Simulation summary

With optB88-vdW//rev-vdW-DF2, we obtain for the decomposition of CH₃CH₂I* to CH₂CH₂I* + H* on the (0001) surface of ruthenium precovered with ethylbenzene at 1.3 molecules per square nanometer (1.59 nm² cell, PhEt: ethylbenzene) (remark: the same calculation in rev-vdW-DF2 missed its lab check on clean surfaces' barriers; a reactant or product has no intact minimum; further bonds break past the saddle) an activation energy from the adsorbed reactant of 0.15 eV.
With BEEF-vdW on rev-vdW-DF2 geometries, we obtain for an ordered monolayer of the aminosilane C10H16F9NSi (O-H* + R-SiMe2(NMe2) → O-SiMe2R* + HNMe2, R = 1H,1H,2H,2H-perfluorohexyl) on α-quartz SiO2(0001) with 9.7 geminal silanols per nm² (1.95 molecules per nm², 2 per cell) (remark: not checked against measurements) an average reaction energy per adsorbate (uncoated surface and gas as reference, negative = favourable) of -0.96 eV.